Computed values

When monoclinic (P21/c) HfO2 with Sc on 3.12% of the cation sites and P on 3.12% of the cation sites (stress-free, one quasi-random Hf30ScPO64 cell) is calculated with r2SCAN, the ⟨ε^S⟩, static relative permittivity is 17.3, the smallest eigenvalue of the static ε_r tensor at zero strain change is 14.9, the intermediate principal low-frequency dielectric constant at constant strain, ionic plus electronic is 17.7 and the largest principal low-frequency dielectric constant, clamped (fixed strain) is 19.3.